First-principles data

Formula; Symmetry; Theory; Result
In₄Bi; No. 164; r2SCAN+rVV10; "nearest-neighbour spacing d(In–In) 3.32 Å; nearest-neighbour spacing d(Bi–Bi) 3.37 Å"
Cr₄Si₂O₇Cl₂; No. 7; r2SCAN+U; "shortest Si–O bond length 1.61 Å; shortest Cr–O bond length 1.96 Å; shortest Cr–Cl bond length 2.40 Å"
CsSnF₅; No. 123; r2SCAN; "shortest Sn–F bond length 1.94 Å; shortest Cs–F bond length 3.08 Å"
Y₈P₃NTe₄; No. 166; r2SCAN; "shortest Y–N bond length 2.60 Å; shortest Y–P bond length 2.76 Å; shortest Y–Te bond length 3.09 Å"
RbNaCoO₃; No. 15; r2SCAN+U; "shortest Co–O bond length 1.74 Å; shortest Na–O bond length 2.33 Å; shortest Rb–O bond length 2.76 Å"
Bi2MgInO6; R3; r2SCAN; "shortest Mg–O bond length 2.06 Å; shortest In–O bond length 2.13 Å; shortest Bi–O bond length 2.24 Å"
LiEuAsS₃; No. 14; r2SCAN; "shortest As–S bond length 2.25 Å; shortest Li–S bond length 2.49 Å; shortest Eu–S bond length 2.94 Å"
CuMg₁₄CoO₁₆; No. 47; r2SCAN+U; "shortest Cu–O bond length 2.03 Å; shortest Mg–O bond length 2.03 Å; shortest Co–O bond length 2.10 Å"
CuPt₂Te₄; No. 65; r2SCAN+rVV10; "shortest Cu–Te bond length 2.54 Å; shortest Pt–Te bond length 2.64 Å"
NiAlAs; F-43m; r2SCAN; "shortest Ni–Al bond length 2.43 Å; shortest Ni–As bond length 2.43 Å"
Sc₂RuIn; No. 123; r2SCAN; "shortest Sc–Ru bond length 2.78 Å; shortest Sc–In bond length 3.10 Å"
Zr2TaAu; Pmmm; r2SCAN; "shortest Zr–Ta bond length 2.96 Å; shortest Zr–Au bond length 2.98 Å"
Sc₂Mo₂Ge₂C; No. 12; r2SCAN; "shortest Mo–C bond length 1.98 Å; shortest Sc–C bond length 2.43 Å; shortest Mo–Ge bond length 2.52 Å"
YbCu₂; No. 194; r2SCAN; "nearest-neighbour spacing d(Cu–Cu) 2.56 Å; shortest Yb–Cu bond length 3.01 Å"
Rb₂NaHgF₆; No. 87; r2SCAN; "shortest Hg–F bond length 2.09 Å; shortest Na–F bond length 2.23 Å; shortest Rb–F bond length 2.95 Å"
Ca₂InRhO₆; No. 14; r2SCAN; "shortest Rh–O bond length 1.92 Å; shortest In–O bond length 2.13 Å; shortest Ca–O bond length 2.30 Å"
Au₅Zn₄Bi; No. 123; r2SCAN; "shortest Au–Zn bond length 2.69 Å; nearest-neighbour spacing d(Bi–Bi) 3.21 Å"
Ca₁₂Co₇FeO₂₄; No. 3; r2SCAN+U; "shortest Co–O bond length 1.90 Å; shortest Fe–O bond length 2.05 Å; shortest Ca–O bond length 2.32 Å"
La₂In₃Sn; No. 25; r2SCAN; "nearest-neighbour spacing d(In–In) 2.72 Å; shortest In–Sn bond length 2.77 Å; shortest La–In bond length 3.52 Å; shortest La–Sn bond length 3.53 Å"
Sr₃GaO; No. 221; r2SCAN+rVV10; "shortest Sr–O bond length 2.55 Å; shortest Sr–Ga bond length 3.61 Å"
Fe₂Ni₃Al; No. 65; r2SCAN; "shortest Fe–Ni bond length 2.47 Å; shortest Ni–Al bond length 2.47 Å"
Mn₅B₃; No. 140; r2SCAN; "nearest-neighbour spacing d(B–B) 1.80 Å; shortest Mn–B bond length 2.15 Å"
Sr₃Pd₂Cu₂Ge₄; No. 71; r2SCAN; "shortest Cu–Ge bond length 2.43 Å; shortest Pd–Ge bond length 2.52 Å; shortest Sr–Ge bond length 3.24 Å; shortest Sr–Cu bond length 3.27 Å"
Sc₄Ag₃Ga₂; No. 12; r2SCAN; "shortest Ag–Ga bond length 2.78 Å; shortest Sc–Ag bond length 2.88 Å; shortest Sc–Ga bond length 2.89 Å"
Ba₃Pd₆In₅; No. 71; r2SCAN; "shortest Pd–In bond length 2.75 Å; shortest Ba–Pd bond length 3.26 Å"
Y(SeO₃)F; No. 2; r2SCAN; "shortest Se–O bond length 1.67 Å; shortest Y–F bond length 2.19 Å"
KHSO₅·H₂O; No. 15; r2SCAN+rVV10; "shortest H–O bond length 0.98 Å; nearest-neighbour spacing d(O–O) 1.45 Å; shortest S–O bond length 1.45 Å; shortest K–O bond length 2.72 Å"
LaCoSi3; I4mm; r2SCAN; "shortest Co–Si bond length 2.28 Å; shortest La–Si bond length 3.04 Å"
SrLa4Al5; P4/mmm; r2SCAN; "shortest La–Al bond length 3.28 Å; shortest Sr–Al bond length 3.42 Å"
Y2Pd5Ge3; Cmc21; r2SCAN; "shortest Pd–Ge bond length 2.42 Å; shortest Y–Ge bond length 2.85 Å; shortest Y–Pd bond length 2.90 Å"
Ca₂OBrF; No. 12; r2SCAN; "shortest Ca–O bond length 2.12 Å; shortest Ca–F bond length 2.29 Å; shortest Ca–Br bond length 3.06 Å"
NaLiMoCl₆; No. 163; r2SCAN+U; "shortest Mo–Cl bond length 2.40 Å; shortest Li–Cl bond length 2.55 Å; shortest Na–Cl bond length 2.81 Å"